Calculated properties

Formula	Symmetry	System	Theory	Remark	Energy of formation [eV/atom]	experimental value
Y2N	P6_3mc	-	PBEsol	-	-1.20	-
HfNi4Ag	F-43m	-	LDA	doubtful: it includes the strain energy of another functional's geometry	-0.39	-
RaN2	C2/c	-	mBEEF	doubtful: it includes the strain energy of another functional's geometry	-0.47	-
MgAuB4	P6/mmm	1 + 1 superlattice	WC	-	0.26	-
In2SeS	Pmn2_1	2/2 superlattice	HSE06	doubtful: it includes the strain energy of another functional's geometry	-0.59	-
Au6CuPdIn2	P3m1	2/2 superlattice	PBEsol	-	-0.03	-
MgMnMo2O8	P-1	2/2 superlattice	r2SCAN	not the ground state	-2.37	-
D022 TaAl3	-	-	PBEsol	-	-0.32	formation enthalpy -26.1 kcal/mol (298 K)